DFT results

* gas-phase negative ion formation via e⁻ + SiFCl$_2$Br → SiFCl$_2$ + Br⁻: PBE0-D3(BJ)//ωB97X-D3(BJ) (remark: not checked against measurements) thermodynamic threshold (T = 0 K) 0.69 eV
* dissociative electron attachment to gas-phase AlH$_2$(SH) forming SH⁻ and AlH$_2$: CCSD(T)//ωB97X-D3(BJ) (remark: not checked against measurements) thermodynamic threshold (T = 0 K) 1.88 eV
* gas-phase dissociative electron attachment e⁻ + ScH(OMe)2 → Sc(OMe)2⁻ + H: CCSD(T)//ωB97X-D3(BJ) (remark: not checked against measurements) thermodynamic threshold (T = 0 K) 2.28 eV
* the gas-phase dissociative electron attachment e⁻ + MoOClI → MoOCl + I⁻: CCSD(T)//ωB97X-D3(BJ) (remark: not checked against measurements; some of this molecule's thresholds have a large triples correction) thermodynamic threshold (T = 0 K) 0.09 eV
* ionizing electron–Fe(OH)$_2$ collision in the gas phase that yields the Fe(OH) cation, a neutral OH fragment and 2 free electrons: PBE0-D3(BJ)//ωB97X-D3(BJ) (remark: not checked against measurements) thermodynamic threshold (T = 0 K) 12.05 eV
* e + CFBr → F + CBr+ + 2e (dissociative ionization, gas phase): B2GP-PLYP-D3(BJ)//ωB97X-D3(BJ) (remark: this method's mean absolute error is over its lab check's limit) thermodynamic threshold (T = 0 K) 13.60 eV
* gas-phase negative ion formation via e⁻ + SiF$_3$(SH) → SiF$_2$(SH) + F⁻: B2GP-PLYP-D3(BJ)//ωB97X-D3(BJ) (remark: not checked against measurements) thermodynamic threshold (T = 0 K) 3.44 eV
* the gas-phase dissociative electron attachment e⁻ + GeCl2(OiPr) → GeCl2 + OiPr⁻: r2SCAN-D4//ωB97X-D3(BJ) (remark: not checked against measurements) thermodynamic threshold (T = 0 K) 0.14 eV